At the r2SCAN+rVV10 level, the reaction O-H* + AlMe2(OiPr) → O-AlMe(OiPr)* + CH4 (AlMe2(OiPr) = isopropoxodimethylaluminium) on OH-terminated amorphous SiO2 (4.1 OH nm⁻²) (1.45 nm² supercell) (remark: this method missed its lab check on barriers; one patch of a glass that a learned potential made; the adsorbed and transition states count from slightly different forms of the surface; the slab has a lower form) shows an activation energy E_a referenced to the adsorbed state of 0.60 eV.

At the HSE06-D3(BJ)//r2SCAN+rVV10 with a CCSD(T) cluster correction level, the etch step (*Si)SiCl3 + Cl(g) → *Si• + SiCl4(g) (Cl• breaking the last Si-Si back bond; once the site has reacted with 2 Cl2; Ge in place of one of the site's Si neighbours) on Si(100) 2×1 with both atoms of every dimer bearing one Cl (1.18 nm² surface cell) (remark: this method missed its lab check on barriers; a lower path may exist; includes the strain of a crowded layer; semilocal DFT tends to lower or remove radicals' barriers) shows an activation energy E_a, referenced to the adsorbed state of 0.73 eV.